Simulation summary

With r2SCAN+U with the gap of HSE06, with independent particles, we obtain for rhodium vanadium oxide (RhVO4) [I41md, No. 109] (gap: HSE06, wavelength: 450, period: 123, width: 37, height: 185) a film's refractive index n at 450 nm of 3.07 and a film's extinction coefficient k at 450 nm of 2.15.